| compound | case | functional | remark | mean initial-state O 1s binding-energy shift (relative to the same atoms without the defect) [eV] |
|---|---|---|---|---|
| low-density amorphous InGaZnO4 (5.24 g/cm³) | 14 O atoms (those within 4 Å of the defect) at an O vacancy holding one H (charge -1; as H on metal; the missing O was bonded to 1 In, 1 Ga and 1 Zn; nearest metals In at 1.5 Å, Ga at 1.7 Å, Zn at 1.9 Å, Zn at 3.4 Å and Zn at 3.4 Å) | r2SCAN | not checked against measurements; a learned potential made the glass; metals trap two of the electrons, and in HSE06 such forms are almost never as stable as charge +1; without the cell's charged background, about 0.2 eV higher per unit of positive charge | 0.00 |